the reaction CHCOH* → CCOH* + H* on Ru(0001) / harmonic transition-state theory on r²SCAN+rVV10//rev-vdW-DF2 (remark: the same calculation in rev-vdW-DF2 missed its lab check on barriers) / log10 of the forward rate constant in s⁻¹ (200 °C): 6.6 / log10 of the forward rate constant in s⁻¹ (300 °C): 7.8 / log10 of the forward rate constant in s⁻¹ (400 °C): 8.6 / log10 of the backward rate constant in s⁻¹ (300 °C, per site at unit coverages): 6.5 / log10 of the reaction probability per collision from the gas (300 °C): 0.0
the reaction Mo(CH3)Cl3* + H* → MoCl3* + CH4* on Mo(110) / harmonic transition-state theory on rev-vdW-DF2 (remark: this method missed its lab check on barriers; a bond is so stretched that an adsorbate may be little more than its pieces; probably too high; only an estimate, as no saddle converged; further bonds break past the saddle) / log10 of the forward rate constant in s⁻¹ (200 °C, per site at unit coverages): 1.9 / log10 of the forward rate constant in s⁻¹ (300 °C, per site at unit coverages): 4.1 / log10 of the forward rate constant in s⁻¹ (400 °C, per site at unit coverages): 5.6